Calculated properties

Q: What does r2SCAN+rVV10 give for the reaction SiH3CH3(g) → SiH2CH3* + H* (dissociative adsorption) at two top atoms that surface each other across a trough (bare Si and bare Si) on Si(110) surface with its remaining dangling bonds terminated by H (1.25 nm² surface cell)?
A: The Si-Si bond length of the newly formed bond in the product is 2.36 Å and the d(H-Si) of the new bond, product is 1.49 Å.